First-principles data

Task: estimate the r2SCAN result for an O atom (bonded to 3 Ga; 3.96 Å from the defect) at an O vacancy with one H 3.4 Å away (charge +1; as H on metal; the missing O was bonded to 2 Ga and 1 Zn; the metals nearest to the vacant site are Ga at 1.7 Å, Ga at 2.0 Å, Zn at 2.1 Å, Ga at 3.3 Å and Zn at 3.4 Å) in a-GaZnO (Ga:Zn = 2:1) (remark: not checked against measurements; a learned potential made the glass; without the cell's charged background, about 0.2 eV higher per unit of positive charge; with the core hole its sign may differ).
Answer: initial-state O 1s core-level binding energy shift relative to the O average in the defect-free film 0.61 eV and initial-state contribution to the O 1s binding energy shift, referenced to the same atom with no defect present -0.13 eV

Task: estimate the LAK on r2SCAN geometries result for an O atom (bonded to 1 Ga and 2 Zn; 3.00 Å from the defect) at an O vacancy (charge 0; the missing O was bonded to 1 Ga and 2 Zn; nearest metals Zn at 1.3 Å, Ga at 1.6 Å, Zn at 1.7 Å, Zn at 3.4 Å and Ga at 3.5 Å) in a-GaZnO (Ga:Zn = 1:2) (remark: such values missed their lab check; a learned potential made the glass).
Answer: ¹⁷O quadrupolar coupling constant C_Q 5.13 MHz

Task: estimate the r2SCAN+rVV10 result for the initially bare rutile GeO<sub>2</sub>(110) surface at HCl coverage of 5.6 nm⁻² (in-plane supercell area: 1.07 nm2) (remark: sensitive to the slab's thickness).
Answer: broken backbonds per supercell 0

Task: estimate the HSE06-D3(BJ)//r2SCAN+rVV10 result for the etch step Cl2(g) → Cl (on 1 O and 1 Ti) + Cl (on 1 Ti), with the surface's Ti-O parted (Cl2 breaking its Cl-Cl bond) on clean anatase TiO<sub>2</sub>(001) (in-plane supercell area: 1.28 nm2) (remark: not checked against measurements; a higher saddle may lie on the way; a lower path may exist; the saddle covers only a later part of the step; the surface is metastable, as it has a lower form).
Answer: energy barrier from the start of the reaction path 0.15 eV and TS energy relative to separated reactants -0.87 eV